HSE06-D3(BJ)//r2SCAN+rVV10 run on amorphous Al2O3 with 7.2 OH per nm², Mo(CO)6 adsorbed on a full inhibitor layer of 2,2,6,6-tetramethyl-3,5-heptanedione (enol) (bound by Hthd + OH* → C11H19O2* + H2O; 1.8 per nm²), less one molecule per cell,, 1.11 nm² cell (remark: not checked against measurements; one patch of a glass that a learned potential made; the slab has a lower form) finished: molecular adsorption energy (negative if bound) = -0.78 eV
RPA@PBEsol//r2SCAN+rVV10 run on CH4 adsorbed on bare Mo(110), coverage 0.89 per nm², intact (remark: not checked against measurements) finished: energy of adsorption, negative when adsorption is favorable = 0.00 eV
LAK + Landauer transport run on C at the asymmetric 35.4° grain boundary (1 -4 1)/(-11 -4 5) (Σ27) in fcc Cu, lowest arrangement found, 2.46 solute atoms per nm² (remark: the same calculation in r2SCAN missed its lab check on pure metals' clean boundaries; the solute changed the boundary's structure) finished: RA_doped − RA_clean = 0.185 fΩ m², area-normalized resistance = 0.356 fΩ m², electron reflection coefficient R (mean) = 28.6 %, Landauer conductance divided by cross-sectional area = 0.8053 ×10¹⁵ S/m²
RPBE//rev-vdW-DF2 run on N/MoSi2(10-11) (atomic adlayer, Si-terminated hexagonal-phase substrate), 1.07 nm² cell (remark: not checked against measurements; the surface itself rearranges; a forced packing, past saturation) finished: mean formation energy per adsorbate at 15.0 per nm², against N2(g) = -0.18 eV
DFT-r2SCAN run on indium gallium oxide (amorphous, 3 In per 1 Ga), O atom (bonded to 3 In; 2.71 Å from the defect) at an O vacancy holding two H (charge 0; as two H on metals; the missing O was bonded to 2 In and 2 Ga; nearest metals Ga at 2.1 Å, In at 2.1 Å, Ga at 2.2 Å, In at 2.5 Å and Ga at 3.3 Å) (remark: not checked against measurements; a learned potential made the glass; with the core hole its sign may differ) finished: ΔEB(O 1s, initial state) with respect to the pristine-film O average = -0.14 eV, initial-state chemical shift of the O 1s XPS binding energy from the same atom's defect-free value = -0.06 eV
PBEsol + SOC + Landauer transport run on P at the Σ9 (221)[1-10] symmetric tilt grain boundary in fcc Ir, interstitial, 4.51 solute atoms per nm² (remark: the same calculation in r2SCAN missed its lab check on pure metals' clean boundaries; may not be converged) finished: RA_doped − RA_clean = 0.049 fΩ m², area-normalized resistance = 0.721 fΩ m², electron reflection coefficient R (mean) = 57.5 %, Landauer conductance divided by cross-sectional area = 0.7972 ×10¹⁵ S/m²
HSE06 on r2SCAN geometries run on InGaZnO4 (amorphous, low density, 5.24 g/cm³), O atom (bonded to 3 In; to 4 In without the defect; 2.93 Å from the defect) at an O vacancy holding one H (charge +1; as H on metal; the missing O was bonded to 2 In and 1 Ga; nearest metals Ga at 1.8 Å, In at 2.3 Å, In at 2.4 Å, Ga at 3.3 Å and In at 3.4 Å) (remark: such values missed their lab check; a learned potential made the glass) finished: nuclear quadrupole coupling constant C_Q of ¹⁷O = 4.26 MHz
harmonic transition-state theory on optB88-vdW//rev-vdW-DF2 run on Al(CH3)3Br(ads) → Al(CH3)3(ads) + Br(ads) on the W(110) surface (remark: the same calculation in rev-vdW-DF2 missed its lab check on barriers; a bond is so stretched that an adsorbate may be little more than its pieces; no saddle, as the path falls straight to the products; further bonds break past the saddle) finished: log10 kf(200 °C) in s⁻¹ = 11.2, log10 kf(300 °C) in s⁻¹ = 11.5, log10 kf(400 °C) in s⁻¹ = 11.6
DFT-HSE06 run on Se-site Te in free-standing 2H-WSe2 single layer (remark: a lower bound, as the guest's own compounds aren't counted; not checked against measurements) finished: uncharged-defect formation energy (W-rich, μ_Te from solid Te) = -0.12 eV, uncharged-defect formation energy (Se-rich, μ_Te from solid Te) = 0.85 eV
r2SCAN+rVV10//rev-vdW-DF2 run on reaction NbCp2* → Nb(cyclo[CCHCHCHCH])(Cp)* + H* on Si-terminated NbSi2(10-12) (remark: the same calculation in rev-vdW-DF2 missed its lab check) finished: forward activation barrier from the adsorbed reactant = 0.42 eV
TASK on r2SCAN geometries run on InGaZnO4 (R3m) doped with yttrium to 7.7×10²⁰ atoms/cm³ (6.25% of the gallium sites), crystal with Ga and Zn in separate layers, periodic array of neutral dopants, at the undoped r2SCAN lattice, no spin-orbit coupling (remark: not checked against measurements) finished: zone-folding-corrected conduction-band group velocity relative to the undoped band's, at the Fermi level that one electron per dopant would give = 0.99, spectral weight of the unfolded conduction band at the level corresponding to one electron per dopant = 97 %, yttrium admixture in the conduction band at the level reached if each dopant gave one electron = 0.6 %, projection of the pristine host conduction band onto the atom the dopant replaces, at the Fermi energy assuming one electron per dopant = 1.1 %
DFT-HSE06 run on zinc-blende ZnS (space group No. 216), P interstitial defect, in the lowest form on its migration path (remark: a rival form or path lies close; not checked against measurements) finished: min eig(Pij), elastic dipole tensor, q = -1, EF − E_VBM = 0 (positive for expansion) = 5.6 eV, intermediate principal value of the force dipole tensor (elastic dipole, positive for dilation of the crystal) in the -1 charge state, EF at the valence band top = 6.1 eV, maximum principal elastic dipole, charge -1, EF − E_VBM = 0 (positive for expansion) = 20.3 eV